Computed values

hexagonal La2O3 (#164), La-site Zr (ZrLa), charge -1, atom: O with 5 La at 2.48 to 2.81 Å, 3.4 Å from the defect
functional: PBEsol ΔSCF on r2SCAN geometries
remark: such values missed their lab check
core-level O 1s binding-energy shift (relative to the same site in the perfect crystal): -0.28 eV
core-level O 1s binding-energy shift (relative to the mean over O's sites in the perfect crystal): -0.54 eV

diffusion of the pair of substitutional Ni and a vacancy on Si sites along the (114)[1-10] symmetric tilt grain boundary in C11b MoSi2
functional: r2SCAN
remark: not checked against measurements; may be too low, as the bulk's cell is small
segregation energy from the same defect in bulk MoSi2 (negative if bound): -5.40 eV

AlN(10-10) slab with each top Al terminated by a single NH2 and each top N by a single H, intact adsorbed Hf(NMe2)4, adsorbed at a surface density of 1.08 × 10¹⁴ per cm²
functional: r2SCAN on r2SCAN+rVV10 geometries
shift of the vacuum level by the adsorbate (relative to the adsorbate-free surface): 0.69 eV

aqueous oxidation of the Ge-Si bond of Ge(OH)2-Si on an edge of a ten-atom cage cut from silicon and capped with H, as on a (100) face, with Si elsewhere (a cluster model of SiGe) by H2O2, 3 additional explicit water molecules, 1 M etchant, stepwise oxidation
functional: ωB97M-V/SMD//B3LYP-D4
remark: this method missed its lab check
electronic energy of the product complex relative to the separated reactants: -486.2 kJ/mol

clean GaP(001)-2×4 with mixed dimers, neutral As atom on P's site, 2.36 nm² cell
functional: HSE06-D3(BJ)//r2SCAN+rVV10
remark: r2SCAN+rVV10 missed its lab check
segregation energy from the seventh atomic layer to the top atomic layer (negative if favourable): -0.30 eV
segregation energy from the seventh atomic layer to the third atomic layer (negative if favourable): -0.14 eV
segregation energy from the seventh atomic layer to the fifth atomic layer (negative if favourable): -0.06 eV

clean TiN(100), surface Ti atom (bonded to 5 N, and to Cl of the adsorbate; 0.1 Å below the adsorbate-free surface's top heavy atom; one of 2 alike) beside intact adsorbed SiMe2Cl2, adsorbed at a surface density of 0.86 × 10¹⁴ per cm²
functional: r2SCAN on r2SCAN+rVV10 geometries
remark: partly dissociated, with a bond stretched by over 18%; at best metastable, as a reacted form is lower
Bader charge of Ti (ground state): 1.84 e
Bader charge of Ti (with the core hole, counting its charge): 1.46 e

GaInO4Zn (#160), Zn-site W (WZn), ordered host, 1×10²⁰ defects per cm³ in charge state +4, excluding free-carrier scattering
functional: PBEsol (partly with r2SCAN force constants) + T-matrix and Boltzmann transport
remark: the same calculation in r2SCAN missed its lab check on dopants that give free carriers; the defect's scattering is probably a little low; the real, disordered material conducts heat much less well
mean phonon-defect scattering rate (0.5 THz): 0.10 ns⁻¹
mean phonon-defect scattering rate (1 THz): 2.2 ns⁻¹

amorphous In-Ga-Zn oxide (In:Ga:Zn = 4:1:1), O atom (bonded to 4 In; 2.59 Å from the defect) at an O vacancy (charge +2; the missing O was bonded to 3 In and 2 Zn; nearest metals In at 2.3 Å, Zn at 2.5 Å, In at 2.5 Å, Zn at 2.5 Å and In at 2.6 Å)
functional: HSE06 on r2SCAN geometries
remark: such values missed their lab check; a learned potential made the glass; includes a lasting rearrangement of the glass
quadrupole coupling C_Q of ¹⁷O: 3.85 MHz

monoclinic HfO2, Nb–F complex (Nb_Hf–F_i), charge -1, spin 1/2, about C1 symmetry, nucleus: Hf with 7 O at 2.05 to 2.26 Å, 3.42 Å from the atom with the most spin
functional: DD-PBE0 on HSE06 geometries
remark: hardly checked against measurements for such a metal; the isotropic part lacks core polarization
isotropic ¹⁷⁷Hf hyperfine coupling a: 8.80 MHz
axial ¹⁷⁷Hf hyperfine coupling b (A∥ = a + 2b): 0.64 MHz

dried amorphous SiO2, with strained, exposed Si and 1.4 free OH per nm², N atom (bonded to 2 C and Si; one of 2 alike) of intact adsorbed SiH(NMe2)3, coverage 0.69 per nm²
functional: r2SCAN ΔSCF on r2SCAN+rVV10 geometries
remark: its lab check passed, but had no case like this; one small patch, and a learned potential made the glass; the surface is metastable, as it has a lower form; at best metastable, as a reacted form is lower
core-level N 1s binding energy (from the vacuum level of the adsorbate-free surface, calibrated to one measured line): 404.73 eV

Al3Ir (#194), freestanding nanowire (growth direction [10-10], diameter 0.56 nm), longitudinal transport at 300 K, one 12-atom Al9Ir3 unit per period
functional: PBEsol + non-self-consistent spin-orbit coupling on rescaled r2SCAN geometries
remark: not checked against measurements; partly reconstructed from the ideal cut; gapped, so only thermal carriers conduct and the value is very unsure
ballistic conductance: 0.387 G₀
ballistic conductance per cross-sectional area: 0.121 ×10¹⁵ S/m²
ratio to the bulk's ballistic conductance per area: 0.464
ratio to the bulk's conductivity (at the same constant relaxation time): 0.0964

CH3CH2I* dissociation to CH2CH2I* + H* on CH2CHCH2/Rh(111) with 3.0 CH2CHCH2 species/nm², slab cell with a surface area of 1.01 nm²
functional: harmonic transition-state theory on optB88-vdW//rev-vdW-DF2
remark: the same calculation in rev-vdW-DF2 missed its lab check on clean surfaces' barriers; any barrier to entering the layer is left out
log10 of the reaction probability per collision from the gas (300 °C, if the layer doesn't block it): -4.9